VN (#187) | r2SCAN | bulk modulus K: 359 GPa; vs lab value: VN (B1, Fm-3m): bulk modulus 268 GPa (film on MgO substrate, may not reflect bulk value)